DFT results

1. InAl2As2Bi [P3m1]: MS2 volume 27 Å³ per atom
2. AlRuCl6 [R-3m]: HSE (remark: not the ground state) net magnetic moment 0.0 μB per atom